Computed values

## ordered MgSe0.5S0.5 (P3m1, trigonal), self-trapped electron
r²SCAN results
remark: no self-trapped carrier was found
trapping energy: 0.00 eV

## MgAl2SiN4 (I-42m), self-trapped hole
r²SCAN results
trapping energy: 0.37 eV
level above valence band: 1.10 eV
distortion energy: 0.73 eV

## perovskite YGaO3, self-trapped hole
r²SCAN results
trapping energy: 0.55 eV
level above valence band: 1.75 eV
distortion energy: 1.20 eV

## La2ZnPtO6 (P21/c), self-trapped hole
r²SCAN results
trapping energy: 0.25 eV
level above valence band: 0.82 eV
distortion energy: 0.57 eV

## BaBPO5 (barium borophosphate) (P3221, trigonal), self-trapped hole
r²SCAN results
trapping energy: 0.75 eV
level above valence band: 2.08 eV
distortion energy: 1.33 eV

## Sr3P14 (P21/c, monoclinic), self-trapped hole
r²SCAN results
trapping energy: 0.08 eV
level above valence band: 0.58 eV
distortion energy: 0.50 eV

## ZrGeO4 (I41/a), self-trapped hole
r²SCAN results
trapping energy: 0.47 eV
level above valence band: 1.47 eV
distortion energy: 1.00 eV
hopping barrier: 0.07 eV

## beta-GeS2 (P21/c), self-trapped hole
r²SCAN+rVV10 results
trapping energy: 0.05 eV
level above valence band: 0.39 eV
distortion energy: 0.34 eV